Relaxed structures from a DFT study of the reaction Cu(acac)2* → Cu(CH3C(O)CHC(CH2)O)(acac)* + H* on Al-terminated θ-CuAl2(001) precovered with 1.6 CH3CH(CH2)CH3 per nm²

They can include metastable forms and reference structures, such as a clean host or a free molecule. Learned potentials proposed many of the starting structures, and made any amorphous part.

A slab (Al80C12Cu30H27), relaxed in rev-vdW-DF2 with the first 60 atoms held:
149
Lattice="13.5152 0 0 0 13.5152 0 0 0 25" pbc="T T F"
Al 2.275 0.068 6
Al 5.474 0.428 6
Al 13.447 2.275 6
Al 3.131 2.635 6
Al 7.681 2.771 6
Al 10.88 3.131 6
Al 5.338 4.978 6
Al 8.537 5.338 6
Al 13.087 5.474 6
Al 2.771 5.834 6
Al 10.744 7.681 6
Al 0.428 8.041 6
Al 4.978 8.177 6
Al 8.177 8.537 6
Al 2.635 10.384 6
Al 5.834 10.744 6
Al 10.384 10.88 6
Al 0.068 11.24 6
Al 8.041 13.087 6
Al 11.24 13.447 6
Cu 0 0 7.218
Cu 9.461 1.352 7.218
Cu 5.406 2.703 7.218
Cu 1.352 4.055 7.218
Cu 10.812 5.406 7.218
Cu 6.758 6.758 7.218
Cu 2.703 8.109 7.218
Cu 12.164 9.461 7.218
Cu 8.109 10.812 7.218
Cu 4.055 12.164 7.218
Al 3.987 0.924 8.435
Al 7.186 1.284 8.435
Al 11.736 1.42 8.435
Al 1.42 1.779 8.435
Al 9.393 3.627 8.435
Al 12.592 3.987 8.435
Al 3.627 4.122 8.435
Al 6.826 4.482 8.435
Al 1.284 6.33 8.435
Al 4.482 6.69 8.435
Al 9.033 6.826 8.435
Al 12.232 7.186 8.435
Al 6.69 9.033 8.435
Al 9.888 9.393 8.435
Al 0.924 9.529 8.435
Al 4.122 9.888 8.435
Al 12.096 11.736 8.435
Al 1.779 12.096 8.435
Al 6.33 12.232 8.435
Al 9.529 12.592 8.435
Cu 0 0 9.653
Cu 9.461 1.352 9.653
Cu 5.406 2.703 9.653
Cu 1.352 4.055 9.653
Cu 10.812 5.406 9.653
Cu 6.758 6.758 9.653
Cu 2.703 8.109 9.653
Cu 12.164 9.461 9.653
Cu 8.109 10.812 9.653
Cu 4.055 12.164 9.653
Al 2.274 0.09 10.8
Al 5.508 0.415 10.811
Al 13.431 2.293 10.8
Al 3.122 2.624 10.818
Al 7.693 2.777 10.812
Al 10.913 3.129 10.78
Al 5.341 4.986 10.827
Al 8.54 5.316 10.807
Al 2.801 5.825 10.801
Al 10.687 7.704 10.775
Al 0.407 7.985 10.769
Al 5.016 8.2 10.783
Al 2.605 10.402 10.822
Al 5.847 10.722 10.777
Al 10.407 10.926 10.762
Al 11.259 13.447 10.824
Al 13.075 5.421 10.898
Al 8.13 8.558 10.882
Al 0.031 11.267 10.882
Al 8.061 13.072 10.853
Cu 9.476 1.322 12.131
Cu 5.408 2.702 12.134
Cu 1.328 4.064 12.143
Cu 10.847 5.386 12.138
Cu 6.78 6.779 12.147
Cu 2.747 8.133 12.111
Cu 12.177 9.507 12.115
Cu 8.111 10.802 12.14
Cu 4.062 12.146 12.121
Cu 13.485 13.508 12.149
Al 11.802 1.658 13.001
Al 1.25 6.401 13.036
Al 9.099 6.879 13.035
Al 9.929 9.392 13.041
Al 0.965 9.555 13.038
Al 4.428 9.803 12.986
Al 9.79 12.497 13.009
Al 3.92 0.926 13.068
Al 7.176 1.213 13.077
Al 1.428 1.783 13.087
Al 9.405 3.604 13.076
Al 3.633 4.186 13.076
Al 6.917 4.458 13.074
Al 4.496 6.669 13.078
Al 12.258 7.229 13.051
Al 1.785 12.067 13.068
Al 6.339 12.229 13.098
Al 12.67 4.193 13.538
Al 7.017 8.948 13.562
Al 12.334 11.658 13.553
H 12.711 0.681 15.503
C 12.903 4.596 15.508
H 11.549 6.292 15.503
H 9.579 9.85 15.537
C 12.662 11.43 15.538
H 10.174 4.182 15.592
H 0.386 5.061 15.615
C 7.051 8.731 15.569
H 1.04 12.486 15.573
H 8.789 7.45 15.737
H 6.221 8.013 15.73
H 12.971 10.376 15.673
H 12.968 3.62 16.028
H 6.699 9.69 15.998
H 11.675 11.52 16.032
C 11.841 5.468 16.195
C 0.146 12.365 16.232
C 8.297 8.255 16.329
C 13.066 0.241 16.451
C 10.578 4.662 16.502
C 9.311 9.384 16.505
H 0.286 0.935 16.887
H 9.781 5.292 16.925
H 10.244 9.032 16.973
H 12.201 0.185 17.134
H 8.889 10.187 17.133
H 10.802 3.858 17.223
H 13.251 6.766 17.241
H 1.139 10.803 17.392
C 12.38 6.132 17.467
H 7.256 6.793 17.575
C 0.651 11.777 17.554
C 7.931 7.654 17.692
H 11.614 6.762 17.949
H 1.376 12.447 18.043
H 12.7 5.368 18.195
H 8.827 7.316 18.238
H 13.324 11.619 18.249
H 7.418 8.403 18.316
